Calculations on phosphorus incorporated on the tellurium sublattice (next to 3 Mo) in trigonal ordered W$_{0.5}$Mo$_{0.5}$STe (P3m1, No. 156) (1 in 8) with LDA (remark: doubtful: it includes the strain energy of another functional's geometry) yield a ΔE$_{sub}$ of 0.21 eV.
With LDA, we obtain for nitrogen incorporated on the selenium sublattice in trigonal ZrSnS$_3$Se (P3m1, No. 156) (1 in 4) (remark: doubtful: it includes the strain energy of another functional's geometry) a ΔE$_{sub}$ of 2.02 eV.
Calculations on nitrogen incorporated on the oxygen sublattice in argutite (GeO$_2$) (1 in 16) with vdW-DF-cx (remark: doubtful: it includes the strain energy of another functional's geometry) yield a ΔE$_{sub}$ of 3.89 eV.
Calculations on arsenic incorporated on the selenium sublattice (site 6 of 6) in trigonal HfZrSnSe$_6$ (P3m1, No. 156) (1 in 24) with vdW-DF-cx (remark: doubtful: it includes the strain energy of another functional's geometry) yield a ΔE$_{sub}$ of 1.93 eV.
Calculations on mercury incorporated on the aluminum sublattice in rhombohedral BiAlO$_3$ (1 in 8) with r²SCAN+rVV10 (remark: doubtful: it includes the strain energy of another functional's geometry) yield a ΔE$_{sub}$ of 10.15 eV.
Calculations on silver incorporated on the platinum sublattice in cubic Ti$_2$VPt (Fm$\bar{3}$m, No. 225) (1 in 8) with PBEsol yield a ΔE$_{sub}$ of 2.86 eV.
Calculations on cerium incorporated on the germanium sublattice (site 1 of 5) in triclinic ordered Si$_{1.75}$Ge$_{1.25}$N$_4$ (P1, No. 1) (1 in 5) with PBEsol (remark: doubtful) yield a ΔE$_{sub}$ of -0.51 eV.
Calculations on gold incorporated on the copper sublattice (site 3 of 3) in η2-AlCu (1 in 15) with PBE (remark: doubtful: it includes the strain energy of another functional's geometry) yield a ΔE$_{sub}$ of -0.09 eV.